Calculated properties

Al₂O₃/Al₀.₂₅Ga₀.₇₅N(0001), Al atom (bonded to 3 N at 1.87 to 1.93 Å; 1.9 Å from the defect's centre; 3.5 Å into the Al0.25Ga0.75N from the interface at the Ga face (0001) of Al0.25Ga0.75N) at an N vacancy (charge 0; spin moment 1 μB; 4.0 Å into the Al0.25Ga0.75N from the interface at the Ga face (0001) of Al0.25Ga0.75N) in a stack | PBEsol ΔSCF on HSE06 geometries (remark: atoms' shifts narrowly missed their lab check; one small model of the interface; the glass has partly ordered; includes a move of the unpaired electrons, which photoemission may not show; the frozen core made Al's shifts 12% off in test molecules) | final-state (screening) part of the Al 2p shift (relative to the mean line inside the Al0.25Ga0.75N without the defect) -0.57 eV